compound; symmetry; case; method; density of states within about 0.4 eV of the Fermi level [states/eV per atom]
A15 wolfram; -; substitutional Cu atom (12-fold site), 1-in-32 replacement; DFT-PBEsol; 0.472
zirconium platinum silicide ZrPtSi; P63mc, No. 186; neutral Pt vacancy, calculated in a cell of 36 atoms; TM; 0.273
Ca-Pt-Au compound Ca2PtAu; Fm-3m, No. 225; neutral N interstitial, calculated in a cell of 32 atoms; HSE12s; 0.331
Ti-Mo-Al compound TiMo6Al; C2/m, No. 12; -; r2SCAN+D3(BJ)-ATM; 0.687